DFT results

BiCdO3 (R3) was studied in r2SCAN, where its E_form equals -1.2 eV atom⁻¹. BaAu2SnS4 (I222) was studied in strained cells' stresses (r²SCAN+rVV10), where its longitudinal modulus CL as entered in AMSET equals 51 GPa. WO2 (tungsten dioxide) (P63/mmc) was studied in HSE06, where its theoretical direct gap Eg^dir equals 2.29 eV. Within Meep, on r²SCAN, Ta5Sn2Ge (I4/mcm) is found to have a dense-line contrast of the mask of 96.6 % and a reticle-induced offset in best focus between two pitches of 5.1 nm. Within r2SCAN, Y3CH (C2/m) is found to have a V/N of 20 A^3/atom. Within r2SCAN, Na9Be3B10O21(BO3) (R3) (remark: without LO-TO splitting) is found to have a highest optical phonon frequency at Γ of 1439 1/cm. antiperovskite tetramanganese nitride was studied in r2SCAN, where its shear modulus G equals 92 GPa and its E-modulus equals 224 GPa. rock-salt yttrium antimonide (Fm-3m) was studied in r2SCAN, where its D_calc equals 5.84 g/cm³, its decomposition energy (negative if stable) equals -307 meV/atom, its cohesion energy equals 4.73 eV atom⁻¹ and its electronic DOS g(EF) equals 0.11 per eV per atom. Experiment gives it a density of 5.97 g/cm³ (298 K) and a cohesive energy of 911 kJ/mol, or 4.72 eV per atom (heats of formation). Within r2SCAN, ZnSnN2 (zinc tin nitride) (P-4m2) (temperature: 300) is found to have a lattice thermal conductivity along the most conductive direction at 300 K (BTE, r2SCAN) of 65.94 W/m·K, an isotopically pure average lattice thermal conductivity at 300 K (r2SCAN, BTE) of 73.84 W/m·K, a four-phonon contribution to the total scattering rate of heat-carrying phonons at 300 K (BTE, r2SCAN) of 5.6 %, a MFP below which phonons contribute 50% of κ_lat at 300 K (r²SCAN, BTE) of 147.4 nm, a lattice thermal conductivity κa at 300 K from r2SCAN BTE calculations of 65.94 W/m·K and a lattice contribution to the thermal conductivity along b at 300 K (Boltzmann transport, r2SCAN meta-GGA) of 65.94 W/m·K. Sc3HfN3 (I-43m) was studied in r2SCAN, where its D_calc equals 6.39 g/cm³, its decomposition energy (negative if stable) equals 48 meV/atom, its cohesion energy equals 6.52 eV atom⁻¹ and its electronic DOS g(EF) equals 0.37 per eV per atom. Within HSE06 with spin-orbit coupling where it matters, at 300 K, CdSn2I6 (R-3) (carriers: holes) is found to have a HSE06 density-of-states hole mass mdh of 4.64 m₀. HfVO4 (Pca21) (temperature: 300) was studied in r²SCAN+U, where its four-phonon contribution to the total scattering rate of heat-carrying phonons at 300 K (BTE, r2SCAN+U) equals 5.0 % and its MFP above which phonons contribute half of κL at 300 K from the Boltzmann transport equation with r²SCAN+U equals 15.3 nm. Within r2SCAN, VO (vanadium monoxide) (R-3) is found to have a D_calc of 5.53 g/cm³, a decomposition energy (negative if stable) of 22 meV/atom and a cohesion energy of 6.00 eV atom⁻¹. Experimentally, VO (Fm-3m) has a density of 5.55 g/cm³ (298 K) and a cohesive energy of 1195 kJ/mol (heats of formation). Within r2SCAN, the (10-10) surface of Rh3Sn2Ge (P-62m) is found to have a work function of 4.3 eV. TaRe2Mn (Fm-3m) was studied in r²SCAN, with independent particles, where its film extinction coefficient at 365 nm equals 3.29 and its film refractive index at 365 nm equals 3.52. ScIr3H (Pm-3m) was studied in SCAN, where its net spin moment equals 0.0 μB per atom.